InAl4P5 (Imm2) ([100], [001] shear strain component = +6.75%) was studied in GGA-PBEsol, where its computed E_g equals 1.1 eV.
Within PBEsol+DMFT, TiPd2 (I4/mmm) (-3% [001] uniaxial strain) is found to have a computed E_g of 0.0 eV.